Calculated properties

We ran PBEsol on HSE06 geometries on the vacancy–La complex (VO–LaAl) in sapphire (Al₂O₃) (charge -1, spin 1/2, about C1 symmetry, nucleus: Al with 5 O at 1.85 to 2.08 Å, 2.85 Å from the atom with the most spin) and found that its ²⁷Al nuclear quadrupole coupling constant (NQCC) is -10.9 MHz and its ∫(ρ↑ − ρ↓) dV over the atom's Voronoi cell is 0.087 electrons.
We ran r2SCAN+rVV10//rev-vdW-DF2 on the reaction Rh(Me-amd)(CO)2* → Rh(Me-amd)(CO)* + CO* on Rh(111) precovered with 10.2 H per nm² (1.57 nm² cell, Me-amd: N,N'-dimethylacetamidinate) (remark: the same calculation in rev-vdW-DF2 missed its lab check on clean surfaces' barriers; a ligand is bound by another atom than usual; the slab's lower magnetic state isn't used) and found that its forward activation barrier from the adsorbed reactant is 0.20 eV.